tetragonal GaGeSbO6 [P42nm], temperature: 300, bands: hse06, carriers: electrons, doping: 19; AMSET (r2SCAN's bands fitted to HSE06's, with spin-orbit coupling); Seebeck coefficient calculated with AMSET at 300 K and an electron concentration of 10¹⁹ cm⁻³ -115 μV/K; AMSET power factor at 300 K and optimal electron doping 3.9 μW/(cm K²); n-type PF_max at 300 K (AMSET, best axis) 4.4 μW/(cm K²); AMSET n-type PF_best/PF_worst at 300 K and the optimal doping for the best axis 1.3; peak n-type ZT at 300 K with an assumed lattice thermal conductivity 0.11
orthorhombic rubidium potassium telluride (Rb2KTe3) [Pbam]; r2SCAN+rVV10; total magnetic moment per atom 0.0 Bohr magnetons per atom
tetragonal strontium hafnium titanium oxide (SrHfTi2O7) [I-4m2], gap: G0W0; the Bethe-Salpeter equation (on r2SCAN's bands, from G0W0's gap); calculated E_opt (lowest bright exciton, QP gap from G0W0) 3.79 eV
orthorhombic thulium yttrium oxide (Tm3YO6) [Ibca]; r2SCAN; BTE-calculated LTC along the a axis at 300 K using r2SCAN 12.39 W m-1 K-1; b-axis lattice thermal conductivity at 300 K from the Boltzmann transport equation with r2SCAN 12.23 W m-1 K-1; κ_ph ∥ c (300 K, BTE, r2SCAN) 12.18 W m-1 K-1; phonon mean-free-path at a normalised accumulated thermal conductivity of 0.5 at 300 K (Peierls–Boltzmann equation, r²SCAN) 140.3 nm; κ_L (avg., isotopically pure, 300 K, r2SCAN-BTE) 12.27 W m-1 K-1; proportion of heat-carrying phonon scattering due to four-phonon interactions in an r2SCAN BTE calculation at 300 K 2.0 %